HSE06 gives the Cu3Al4 (11-20) surface (R-3m) (7.0 Å slab) a vacuum work function of 4.39 eV.